compound & symmetry & case & method & remark & result \\
\hline
silver (100) surface, bare before adsorption, with 12.0 × 10¹⁴ Cl atoms/cm² adsorbed & - & reaction HCl(g) → Cl(surface) + 1/2 H2(g), A = 1.33 nm² per surface cell & r²SCAN+rVV10 & this method missed its lab check; a rebuilt layer, which a real surface needn't reach & mean energy of reaction for building up this coverage from zero -0.70 eV \\
hydroxylated β-Ga$_{2}$O$_{3}$(010) (terminal OH: 5.8 nm⁻², bridging OH: 5.8 nm⁻²) after 5.8 OH → F substitutions per nm² & - & reaction OH(surface) + 1/2 F2(g) → F(surface) + 1/2 O2(g) + 1/2 H2(g), A = 1.37 nm² per surface cell & rev-vdW-DF2//r²SCAN+rVV10 & not checked against measurements & mean energy of reaction for building up this coverage from zero -0.55 eV \\
In-Ga-Zn oxide (amorphous, 2:2:1 metal atomic ratio) & - & O atom (bonded to 2 In, 1 Ga and 1 Zn; 3.09 Å from the defect) at interstitial H (charge +1; as a hydroxyl; nearest metals In at 2.3 Å, In at 2.6 Å, In at 2.7 Å, In at 2.7 Å and Ga at 3.0 Å) & r2SCAN & such values missed their lab check; a learned potential made the glass; includes a lasting rearrangement of the glass & ¹⁷O C_Q 1.49 MHz; EFG asymmetry parameter η 0.56 \\
Al & Fm-3m & Pb on Al's site & RPBE + defect scattering theory & - & specific residual resistivity (dilute limit) 0.885 μΩ cm per at.% \\
Ru & P6$_{3}$/mmc & freestanding 0.68-nm-thick (11-20)-oriented thin film, 5-atomic-layer film with current flowing along [1-100] at 300 K & RPBE on rescaled r²SCAN geometries & not checked against measurements; functionals differ widely on its moments & ballistic conductance divided by width (G$_{b}$/W) 7.88 G₀/nm; ballistic conductance per unit area 0.893 ×10¹⁵ S/m²; per-area ballistic conductance ratio (G/A)/(G/A)_bulk 0.646; conductivity normalised by its bulk value at the same constant τ 0.251; majority-spin fraction of the ballistic conductance 48 % \\
bare TiN(100) versus amorphous SiO2 with 4.1 OH per nm² & - & initial uptake of Mo(C6H6)2 after the inhibitor aniline (100 Pa; a layer with a one-molecule gap in each cell wherever it stays), precursor at 10 Pa & transition-state theory on optB88-vdW//r²SCAN+rVV10 (no better than guessing on published processes) & r2SCAN+rVV10 missed its lab check on sticking probabilities; first steps on ideal surfaces, not a film's selectivity; one patch of a glass that a learned potential made; the limits are for a further step that takes 1 s or no time; the slab has a lower form; this approach missed its lab check on selectivity; uptake on SiO2 may be too low; uptake on TiN(100) is rough & lower bound on log₁₀(r_TiN(100)/r_SiO$_{2}$) at 150 °C -5.8; lower bound on log₁₀(r_TiN(100)/r_SiO$_{2}$) at 250 °C -4.7; lower bound on log₁₀(r_TiN(100)/r_SiO$_{2}$) at 350 °C -4.0; upper limit of lg(R_TiN(100)/R_SiO$_{2}$) at T = 150 °C -2.4; upper limit of lg(R_TiN(100)/R_SiO$_{2}$) at T = 250 °C 1.0; upper limit of lg(R_TiN(100)/R_SiO$_{2}$) at T = 350 °C 3.1 \\
amorphous In-Ga-Zn oxide (In:Ga:Zn = 2:1:2) & - & O atom (bonded to 1 In, 1 Ga and 2 Zn at 1.87 to 2.26 Å), defect-free, quenched sample 4 & r2SCAN & such values missed their lab check; a learned potential made the glass & ¹⁷O C_Q 2.17 MHz; EFG asymmetry parameter η 0.79 \\
CuAl$_{2}$ & I4/mcm & off-center Ar on the Cu site & PBEsol + defect scattering theory & not checked against measurements; a host atom left its site as it relaxed & average residual resistivity per at.% over crystal directions, dilute limit 12.8 μΩ cm per at.% \\
hydrogen interstitial (H_i) in a-In-Ga-Zn-O with In:Ga:Zn = 1:1:2 & - & - & HSE06 (relaxed in HSE06) & a learned potential made the glass; not checked against measurements; leaves out levels buried in the valence band; some of its traps are shallow in r2SCAN, and may ionise in a larger cell & standard deviation over sites of the filled Kohn-Sham defect level (charge -1, as a hydroxyl beside two trapped electrons) 0.31 eV \\
ZnO & - & P-for-O substitution, neutral charge state, 1 unpaired electron, defect concentration 1 × 10²⁰ cm⁻³ & PBEsol (partly with r²SCAN force constants) + T-matrix and Boltzmann transport & the same calculation in r2SCAN missed its lab check; leaves out scattering by the defect's spin or reorientation; the change in the bonds probably reaches beyond the atoms calculated; sensitive to a small gap between the defect's levels & ⟨τ$_{ph}$-def⁻¹⟩ at 1.5 THz (mass difference only) 0.047 ns⁻¹; ⟨τ$_{ph}$-def⁻¹⟩ at 2 THz (mass difference only) 0.16 ns⁻¹; ⟨τ$_{ph}$-def⁻¹⟩ at 3 THz (mass difference only) 1.1 ns⁻¹; ⟨τ$_{ph}$-def⁻¹⟩ at 4 THz (mass difference only) 0.77 ns⁻¹ \\
bare Mo(110) surface & - & reaction MoO2Cl2 → MoO2Cl* + Cl* at a full inhibitor layer of thiophene (bound by thiophene → C4H4S*; 2.6 per nm²), less one molecule per cell,, in-plane cell area 1.54 nm², pressure of the gas 10 Pa & transition-state theory on rev-vdW-DF2//r²SCAN+rVV10 & not checked against measurements; the product can fall back, so it assumes a further step that takes 1 s; with estimated vibrations & base-10 logarithm of the per-site net rate in s⁻¹ at 250 °C, assuming no competing reactions -4.5; base-10 logarithm of the per-site net rate in s⁻¹ at 400 °C, assuming no competing reactions -3.5; base-10 logarithm of the per-site net rate in s⁻¹ at 550 °C, assuming no competing reactions -2.9 \\
Ca$_{2}$MgPt$_{2}$ & Immm & r²SCAN geometry, a < b < c setting & r2SCAN & - & resistivity–mean free path product for transport along a, constant-λ approximation 13.1 ×10⁻¹⁶ Ω m²; (ρ₀λ)_b, constant mean free path 12.8 ×10⁻¹⁶ Ω m²; ρλ along the c axis at constant λ 20.2 ×10⁻¹⁶ Ω m²; ratio λ/⟨σ⟩ of mean free path to direction-averaged conductivity (constant λ) 14.7 ×10⁻¹⁶ Ω m² \\
Mo3Si & Pm-3n & randomly placed Si atoms on Mo sites, 6.2 per 100 lattice sites, or 8% of the Mo sites & PBEsol & - & d$_{min}$(Si–Si) 2.34 Å; minimum Si–Mo nearest-neighbor distance 2.35 Å; d$_{min}$(Mo–Mo) 2.39 Å \\
hydroxylated (-111) surface of monoclinic ZrO$_{2}$, with 4.5 bridging OH groups per nm² & - & tricarbonyl(trimethylenemethane)ruthenium adsorbed on a full inhibitor layer of trimethoxy(propyl)silane (bound by Si(nPr)(OMe)3 + H* → SiC5H13O2* + CH4O; 2.3 per nm²), less one molecule per cell,, slab cell with a surface area of 1.33 nm² & optB88-vdW//r²SCAN+rVV10 & not checked against measurements & molecular adsorption energy, E(surface + molecule) − E(surface) − E(molecule) -1.23 eV \\
bare Ge(111)-(2×2) surface with adatoms & - & reaction PH3(g) → PH2* + H* (dissociative adsorption; PH2 goes to the Ge rest atom and H to the Ge adatom) at an adatom and the nearest rest atom (bare Ge and bare Ge), lateral cell area of 1.66 nm² & rev-vdW-DF2//r²SCAN+rVV10 & r2SCAN+rVV10 missed its lab check on barriers & activation energy with respect to the adsorbed reactant 0.30 eV; energy of the transition state above the separated reactants 0.21 eV; reverse activation energy 0.82 eV; energetic span of the reaction path (largest rise from any state to a later one) 0.30 eV \\
GeSi3 & P-4m2 & interstitial Ni, an ordered alloy & HSE06 & a lower state may be missing; a further charge may be stable; this method missed its lab check & only stable charge state 0.00 e \\
gas-phase reaction As(NiPr2)3 → As(NHiPr)(NiPr2)2 + propene & - & - & r²SCAN-D4//PBE0-D3(BJ) & not checked against measurements & reaction enthalpy at 298 K 36.7 kJ/mol \\
CrO$_{2}$Cl$_{2}$ + SiH$_{4}$ → CrO$_{2}$(SiH$_{3}$)Cl + HCl (silylation, gas phase) & - & - & ωB97X-D3(BJ) & - & ΔS‡(298 K, 1 bar) relative to separated reactants on the singlet surface -137.5 J/(mol K); zero-point energy correction to the activation enthalpy from separated reactants (singlet pathway) -2.6 kJ/mol \\
polar orthorhombic (space group No. 29) Hf$_{0.5}$Zr$_{0.5}$O$_{2}$ co-substituted with Y (6.25% of cation sites) and Ge (3.12% of cation sites) plus compensating O-site vacancies (1.56% of O sites) & - & zero external stress, one Zr$_{15}$Hf$_{14}$Y$_{2}$GeO$_{63}$ SQS supercell, one domain, index 1 for the long axis and 3 for the polar axis, pointing along P relative to fluorite & r²SCAN+rVV10 & not checked against measurements & elastic tensor component C$_{44}$ 74 GPa; elastic tensor component C$_{55}$ 70 GPa; elastic tensor component C$_{66}$ 111 GPa \\
amorphous InGaZnO$_{4}$ & - & Zn atom (neighbours O at 1.90, 1.91 and 1.98 Å; H at 1.70 Å; nearest metal Ga at 2.94 Å; 1.7 Å from the defect) at an O vacancy holding one H (charge -1; as H on metal; the missing O was bonded to 1 In, 1 Ga and 1 Zn; nearest metals Zn at 2.0 Å, In at 2.1 Å, Ga at 2.2 Å, Ga at 2.6 Å and Ga at 2.9 Å) & r2SCAN & such values missed their lab check; a learned potential made the glass; it may ionize in a larger cell; metals trap two of the electrons, and in HSE06 such forms are almost never as stable as charge +1; the sign means little, as η is near 1 & ⁶⁷Zn quadrupolar coupling constant C_Q 15.7 MHz; EFG asymmetry parameter η 0.93 \\
the aqueous cleavage of the Ga-O bond of Ga(OH)2(H2O)-OSn(OH)3 (a cluster model of an oxide of In, Ga, Zn or Sn, such as IGZO or ITO) by HF & - & 3 further explicit waters, etchant at 1 mol/L, a path on which the metal first binds the new group & ωB97M-V/SMD//B3LYP-D4 & this method missed its lab check; includes the metal's uptake of water; the metal may hold too few waters; forms with a further bridge, which can be much lower, were left out & ΔG(separated reactants → reactant complex) at 25 °C -28.0 kJ/mol; activation free energy ΔG‡ from the isolated reactants to TS1 at 25 °C (H transfer with formation of the Ga-F bond) -12.1 kJ/mol; ΔG(separated reactants → intermediate) at 25 °C, with the bond still intact and a new ligand other than water on the metal -84.3 kJ/mol; Gibbs energy of the Ga–O cleavage transition state (TS2) at 25 °C measured from the reactants at infinite separation -36.5 kJ/mol; G(product complex) − G(separated reactants) at 25 °C -47.7 kJ/mol \\
elementary step TiBr$_{2}$* → TiBr* + Br* on the Al-terminated (110) surface of γ-TiAl & - & - & RPBE//rev-vdW-DF2 & may include the slab's own magnetism & transition-state energy relative to the adsorbed reactant 0.77 eV \\
gas-phase reaction AlMe2Cl(NCMe) → AlMe2Cl + MeCN & - & NCMe: acetonitrile & PBE0-D3(BJ) & - & d(Al-N) to the leaving ligand in the reactant 2.034 Å; total Wiberg-Mayer bond order to the leaving ligand 0.42; compliance-based force constant of the bond that breaks 92 N/m; q$_{Bader}$(leaving ligand) in the reactant 0.00 e; electronic dissociation energy with fragments kept at their geometries in the reactant 110 kJ/mol \\
iron–iridium neutral-atom pair in isolation & - & CM-frame energies, classical scattering off the repulsive wall of the lowest electronic state found & scalar-relativistic LDA & not checked against measurements & momentum-transfer cross section at 100 eV 3.93 Å²; momentum-transfer cross section at 300 eV 2.65 Å²; momentum-transfer cross section at 1000 eV 1.56 Å²; momentum-transfer cross section at 3000 eV 0.875 Å² \\